DFT results

r2SCAN+rVV10 run on monoclinic Ga6P3Sb2As (#8) finished: electron band mass = 0.24 m_e
LDA (VWN) run on CsCd4P2As (P4/mmm) finished: electron band mass = 0.05 m_e
optB88-vdW run on tetragonal Rb2SeI4 (#139) finished: electron band mass = 0.48 m_e
mBEEF run on BeCd3SeTe3 (Amm2) finished: electron band mass = 0.13 m_e
SCAN+rVV10 run on orthorhombic YTeI (#59) (remark: doubtful) finished: electron band mass = 0.81 m_e
GGA-PBEsol run on trigonal GaAlN2 (#156), P = 6 GPa finished: electron band mass = 0.25 m_e
GGA-PBEsol run on monoclinic Be2ZnCdS4 (#6) finished: electron band mass = 0.32 m_e
r2SCAN+D3(BJ) run on BiSb3Te4S2 (Pm) finished: electron band mass = 0.10 m_e
GLLB-SC run on Sr2MgSe3 (P-3m1) finished: electron band mass = 0.43 m_e
rVV10 run on monoclinic InAl2S3 (#12) finished: electron band mass = 0.36 m_e
r²SCAN run on orthorhombic B4PAsSb2 (#25) finished: electron band mass = 0.33 m_e
optB88-vdW run on ScAlSe2O6F2 (Pm) finished: electron band mass = 1.65 m_e
DFT-LDA run on monoclinic MgPbHg2S4 (#8) (remark: doubtful: the gap is so narrow that the bands may be inverted) finished: electron band mass = 0.16 m_e
EV93 run on trigonal GeAlSbSe (#156) finished: electron band mass = 0.19 m_e
LMBJ run on monoclinic SnSi5 (#12) finished: electron band mass = 0.30 m_e
r²SCAN run on trigonal Hg2Mg4SeTe5 (#156) (remark: doubtful: the gap is so narrow that the bands may be inverted) finished: electron band mass = 0.11 m_e
r2SCAN+D3(BJ) run on monoclinic SiC3N4 (#6) finished: electron band mass = 0.73 m_e
r²SCAN run on hexagonal CsZnSb (#194) (remark: doubtful) finished: electron band mass = 0.37 m_e
HISS run on cubic Sr3BiBr3 (#221) finished: electron band mass = 0.34 m_e
GGA-PBEsol run on monoclinic Mg3Zn3S2Te2Se2 (#8) finished: electron band mass = 0.15 m_e
r2SCAN+D3(BJ) run on monoclinic In4AlSb2P3 (#8) finished: electron band mass = 0.07 m_e
r2SCAN+D4 run on monoclinic Ga4AlAs3N2 (#5) finished: electron band mass = 0.10 m_e
mTASK run on Rb2Pt3Te4 (Fmmm) finished: electron band mass = 0.72 m_e
TASK run on orthorhombic ScGaAl3N5 (#44) finished: electron band mass = 0.55 m_e
r2SCAN+D4 run on tetragonal In3Al2P5 (#119) finished: electron band mass = 0.25 m_e
WC run on LiZrPtIn (F-43m) finished: electron band mass = 1.36 m_e
r²SCAN run on Mg2CdZnO4 (Amm2) finished: electron band mass = 0.27 m_e
GGA-PBEsol run on monoclinic Mg3Ge2CN6 (#12) (remark: doubtful: it relaxed to a cell whose proportions differ from the given one's by over 8%) finished: electron band mass = 0.49 m_e
rVV10 run on Ag2TeI6 (R-3) (remark: doubtful) finished: electron band mass = 0.80 m_e
GGA-PBEsol run on GaVO4 (P2/c) finished: electron band mass = 1.48 m_e
GGA-PBEsol run on MgSnF6 (Fm-3m) finished: electron band mass = 0.61 m_e
r²SCAN run on tetragonal PbHg2ZnS4 (#121) finished: electron band mass = 0.32 m_e